Computed values

Crystal & Symmetry & Case & Functional & Calculated bandgap energy [eV] \\
\hline
Ga$_{3}$AlN$_{2}$P$_{2}$ & #8 & (010)-oriented surface, slab thickness = 8.8 Å & DFT-LDA & 1.34 \\